DFT results

FeRhIr3B3 [Pmmm] by DFT (r2SCAN) -> sizes of spin moments (with spin-orbit coupling, Fe) 3.34 μB, sizes of spin moments (with spin-orbit coupling, Rh) 0.30 μB
Y8GeAs3Te3 [R-3m] by r2SCAN+rVV10 -> states at the Fermi level per eV per atom of its element (Te 5p) 0.074
La8Bi5Sb [I-4] by r2SCAN+rVV10 -> energy of formation -1.16 eV per atom
Au2PdAl [Cmcm] by DFT (r2SCAN) -> reflectance (450 nm) 53 %, reflectance (550 nm) 61 %, reflectance (633 nm) 66 %, reflectance (650 nm) 66 %
Y4PSe3 [I4/mmm] by DFT (r2SCAN) -> interband ε2 (0.5 eV) 32, interband ε2 (0.75 eV) 33, interband ε2 (1 eV) 8.4, interband ε2 (1.25 eV) 3.5, interband ε2 (1.5 eV) 2.1, interband ε2 (2 eV) 1.4
Y2PtAg [Amm2] by DFT (r2SCAN) -> states at Fermi level with spin-orbit coupling 0.55 per eV per atom
Sc4AuAl3 [P4/mmm] by DFT (r2SCAN) -> states at the Fermi level 0.56 per eV per atom
Ba2Sb2Te [I4/mmm] by r2SCAN+rVV10 -> permittivity at 633 nm (ε1) 0.95, permittivity at 633 nm (ε2) 2.4
NaSr4Sb3O12 [P2_1/c] by DFT (r2SCAN) -> mean Bader charge (Na) 0.87 e, mean Bader charge (Sr) 1.64 e, mean Bader charge (Sb) 3.00 e, mean Bader charge (O) -1.37 e
CrRhTaO6 [P4_2nm] by r2SCAN+U -> resistivity times mean free path along worst axis 601 ×10⁻¹⁶ Ω m², spin polarisation of current 100 %
BaPdH2Cl8 [P-1] by r2SCAN+rVV10 shifted to the HSE06 gap -> refractive index at 589 nm (at 23° from c) 2.19, refractive index at 589 nm (at 33° from a) 2.27, refractive index at 589 nm (at 25° from b) 2.33
Cu3Au12Zn [P4/mmm] by DFT (r2SCAN) -> plasma frequency 6.98 eV, rms Fermi velocity 10.3 ×10⁵ m/s, resistivity times mean free path 10.8 ×10⁻¹⁶ Ω m², lowest plasma frequency 6.89 eV, highest plasma frequency 7.02 eV, resistivity times mean free path along best axis 10.6 ×10⁻¹⁶ Ω m²
Ca5Pd6In [Immm] by DFT (r2SCAN) -> permittivity at 633 nm (ε1) -8.7, permittivity at 633 nm (ε2) 7.1
SrPd4AlSn2 [R-3m] by DFT (r2SCAN) -> permittivity at 633 nm (ε1) -7.8, permittivity at 633 nm (ε2) 11
Ba5Bi2OTe [P4/mmm] by r2SCAN+rVV10 -> volume 38.8 Å³ per atom
ordered SrSe0.2S0.8 [C2/m] by hybrid DFT (HSE06) -> calculated band gap 3.29 eV
K2NaPaO4 [P2/m] by r2SCAN shifted to the HSE06 gap -> refractive index at 589 nm (at 52° from a) 1.70, refractive index at 589 nm (along b) 1.79, refractive index at 589 nm (at 35° from c) 1.83
SrMgBr4 [P2/m] by r2SCAN+rVV10 -> field gradient Vzz (Sr) -4.12 ×10²¹ V/m², field gradient's asymmetry (Sr) 0.40, quadrupole coupling size (Sr) 30.4 MHz, highest NQR line (Sr) 5.00 MHz, field gradient Vzz (Mg) 0.40 ×10²¹ V/m², field gradient's asymmetry (Mg) 0.11
Ba4AuSi22 [Ama2] by DFT (r2SCAN) -> states at the Fermi level per eV per atom of its element (Ba 5d) 0.73, states at the Fermi level per eV per atom of its element (Au 5d) 0.055, states at the Fermi level per eV per atom of its element (Si 3p) 0.32
Pb2TmSbO6 [R-3] by DFT (r2SCAN) -> bulk over shear modulus 2.29, longitudinal sound speed 4.76 km/s, transverse sound speed 2.50 km/s, mean sound speed 2.80 km/s, Debye temperature 345 K, minimum lattice thermal conductivity 0.93 W/(m K)
CuIn5Te8 [P-42m] by r2SCAN+rVV10 -> mean electron mass 0.14 electron masses
CaSc(BO3)2 [R-3] by DFT (r2SCAN) -> shear modulus 47.8 GPa, Young's modulus 125 GPa, Poisson ratio 0.31, density 2.98 g/cm³, hydrostatic bulk modulus 105 GPa, universal anisotropy index 1.2
PuNBr [P4/nmm] by r2SCAN+rVV10 -> quadrupole coupling size (Br) 32.2 MHz, highest NQR line (Br) 16.1 MHz
Sn2OF2 [C2/m] by GW (G₀W₀@r2SCAN) -> calculated least direct gap 4.20 eV, quasiparticle weight at valence top 0.79, quasiparticle weight at conduction bottom 0.81, calculated band gap with spin-orbit coupling 4.02 eV, calculated least direct gap with spin-orbit coupling 4.18 eV
Sr2Au3Zn4Ga [P-4m2] by DFT (r2SCAN) -> absorption of a small sphere in water (400 to 700 nm) 20 μm²/μm³, absorption of a small sphere in water (700 to 1350 nm) 3.9 μm²/μm³
C14H7N3O6 [P2/c] by r2SCAN+rVV10 shifted to the HSE06 gap -> refractive index at long wavelengths 1.84, electronic permittivity 3.38, refractive index at 589 nm 1.91, birefringence at long wavelengths 0.315, birefringence at 589 nm 0.351, Abbe number 16
Zr4CoBi2 [I4/mcm] by DFT (r2SCAN) -> volume 23.1 Å³ per atom
TaWMo6 [P4/mmm] by DFT (r2SCAN) -> shear modulus 126 GPa, Young's modulus 327 GPa, Poisson ratio 0.30, density 12.3 g/cm³, hydrostatic bulk modulus 270 GPa, universal anisotropy index 0.22
Ni2In-type MnNiGe by DFT (r2SCAN) -> bulk modulus 138 GPa
ScZn4Al [C2/m] by DFT (r2SCAN) -> elastic constant (C46) 19.1 GPa
La4Ag2ZnAl [R-3m] by DFT (r2SCAN) -> states at the Fermi level 0.93 per eV per atom
YPdPt2Ga2 [P-3m1] by DFT (r2SCAN) -> interband ε2 (0.5 eV) 68, interband ε2 (0.75 eV) 55, interband ε2 (1 eV) 37, interband ε2 (1.25 eV) 19, interband ε2 (1.5 eV) 13, interband ε2 (2 eV) 12